First-principles data

CoPt3Al4 (R3) by PBEsol+SOC (remark: doubtful: it includes the strain energy of another functional's geometry) => energy of mixing from PtAl and CoAl in the P213 structure 21.39 meV/atom